Calculated properties

Sc3NiCu2 (space group No. 123); SCAN; N(E) within ~0.2 eV of E_F: 0.662 states/eV per atom
Ta2O5 (space group No. 59), (001) plane strained biaxially by -1%; r²SCAN (remark: without LO-TO splitting); highest Γ-point phonon frequency: 1037 cm^-1
Hf3TaS6Se2 (space group No. 12); M11-L; N(E) within ~0.4 eV of E_F: 0.390 states/eV per atom
TaCuGeSi (space group No. 129), lattice parameters set to HfCuGeSi values; r²SCAN; theoretical bandgap: 0.0 eV
KRbPdO2 (space group No. 12); HSE06; cell volume per atom: 17 Å3/atom
KRbLaYTe3S (space group No. 6); LDA; cell volume per atom: 34 Å3/atom
Sr2Ir (space group No. 225); PET-OMAD-S (machine-learned potential); longitudinal wave speed c_L in a polycrystal: 3.188 km/s; speed of sound (shear waves, polycrystal): 1.675 km/s; Debye temperature derived from elastic moduli: 179.3 K
Mg5O2Te3 (space group No. 119); HSE06 (remark: without LO-TO splitting); highest Γ-point phonon frequency: 469 cm^-1